Formula, Symmetry, Theory, Real dielectric function ε1(633 nm), ε″(633 nm)
copper gold germanide (Cu2Au4Ge), Cmmm, DFT (r2SCAN), -14, 17
Ca-Ag-Al compound Ca5Ag2Al, I4/mcm, DFT (r2SCAN), -11, 9.3
SrYPt2Zn2, P-3m1, DFT (r2SCAN), -7.8, 17
CsAuGa2, Cmcm, DFT (r2SCAN), -2.2, 9.2
Mg-In-Al compound Mg3In2Al, Cmmm, DFT (r2SCAN), -32, 35
barium nickel arsenide (BaNi8As4), I4/m, DFT (r2SCAN), -2.6, 15
Y-Sc-Ag compound Y5ScAg6, Cmmm, DFT (r2SCAN), -4.0, 6.7
Y-Rh-Sn compound YRh2Sn, Fm-3m, DFT (r2SCAN), 0.35, 13
cesium silver lead bromide (Cs3AgPb2Br9), P-3m1, r2SCAN+rVV10, 3.0, 0.59
Zr-Ti-Ir compound Zr5Ti4Ir4, I4/m, DFT (r2SCAN), 2.0, 21
Sc-In compound Sc2In, P6_3/mmc, DFT (r2SCAN), -0.03, 15
Y-Ni-Bi compound Y6Ni2Bi, Immm, DFT (r2SCAN), 0.53, 15
Ti-Ni-Zn compound TiNiZn3, Pm-3m, DFT (r2SCAN), 1.8, 15
Sc-Rh-Al compound Sc2RhAl, P4/mmm, DFT (r2SCAN), 2.0, 21
LaCuAsP, I4/mmm, DFT (r2SCAN), 4.2, 11
Nb-Ni-Rh compound NbNi2Rh, Pmmn, DFT (r2SCAN), 11, 36